* HfZrO4 (HZO) in Pc, Si–O defect pair (Si_Hf–O_i), ordered mixed crystal: HSE06 hybrid DFT (remark: some electrons of Si_Hf–O_i(-4) may be the host's own; Si_Hf–O_i(-4) may not be converged; some electrons of Si_Hf(-2) may be the host's own) binding energy (isolated defects minus complex) for EF at the CBM 0.30 eV
* CoGd3Ni(1 0 0) surface in C2/m, top layer Ni, then Gd: r2SCAN meta-GGA outward shift δz of outer Ni atoms with respect to mid-slab -0.21 Å
* alpha-alumina, Hf–Zn defect pair (Hf_Al–Zn_Al): r2SCAN meta-GGA (remark: Hf_Al–Zn_Al(-2) is lower with its parts further apart) binding energy (isolated defects minus complex) for Hf_Al^{-1} + Zn_Al^{-1} → (Hf_Al-Zn_Al)^{-2} 0.08 eV
* NiCO3 (nickel carbonate) in R-3c, (10-10) slab, top layer O, then NiCO, from the bulk band edges: r2SCAN+U EA 3.3 eV
* CaF2 (calcium fluoride) in Fm-3m, F–F defect pair (F_i–F_i): HSE06 hybrid DFT (remark: shallow levels aren't counted) highest stable charge state 1 e, most negative thermodynamically stable charge state -2 e
* BrClHg2P in C2/m, Cl vacancy, atomic chemical potentials pinned by the products of host decomposition: r2SCAN+rVV10 with HSE06 band edges formation energy in the +1 charge state with the Fermi level at the valence band maximum -1.07 eV, formation energy in the -1 charge state with the Fermi level at the valence band maximum 2.18 eV
* cubic boron arsenide in F-43m, Be–vacancy defect pair (Be_B–V_As): HSE06 hybrid DFT (remark: Be_B–v_As can rearrange into a lower defect) net magnetic moment of the defect with charge 0 0 Bohr magnetons
* bixbyite indium oxide, Mo–Sn defect pair (Mo_In–Sn_In): PBE0 (remark: at or just beyond a band edge in HSE06) double donor level (+2/+1) above Ev 3.06 eV, double donor level (+2/+1) below Ec 0.24 eV